Computed values

* Si(111), with one H on each top Si atom, etch step (*Si)GeF3 + H2O(g) → *SiH + GeF3(OH)(g) (H2O breaking the last Ge-Si back bond), 1.15 nm² cell: HSE06-D3(BJ)//r2SCAN+rVV10 (remark: its k-points omit Γ, so the gap may be too wide) lowest unoccupied energy level of the slab relative to vacuum after the reaction step and removal of any gaseous product -3.42 eV